When Sr3CaRh8 [R3m] is calculated with DFT (r2SCAN), the states at the Fermi level per eV per atom of its element (Sr 4d) is 0.14, the states at the Fermi level per eV per atom of its element (Ca 3d) is 0.10 and the states at the Fermi level per eV per atom of its element (Rh 4d) is 0.97.
We ran DFT (r2SCAN) on Sc4Rh2AuIn [R-3m] and found that its unscreened plasma energy of free electrons is 4.93 eV, its least unscreened plasma energy over polarisations is 4.57 eV, its lowest plasmon is 12.37 eV, its plasmonic quality −ε1/ε2 at 633 nm is 0.04, its sunlight absorbed by an opaque piece is 42 % and its daylight through a 10 nm film is 49 %.